Computed values

At the r2SCAN+rVV10, against HSE06's band edges level, Be incorporated on the Al sublattice ($\mathrm{Be_{Al}}$) in chalcopyrite AlCuS$_{2}$ shows an acceptor ionization energy of 0.11 eV and a depth of the defect's deepest level from the nearer band edge of 0.11 eV.

According to r2SCAN, against HSE06's band edges, As incorporated on the Se sublattice ($\mathrm{As_{Se}}$) in Al$_{2}$Se$_{5}$Zn$_{2}$ (P2$_{1}$) has an acceptor ionization energy of 0.51 eV, a depth of the defect's deepest level from the nearer band edge of 0.51 eV, a defect luminescence band maximum of 2.01 eV and a classical energy barrier to non-radiative capture at the defect of 2.52 eV.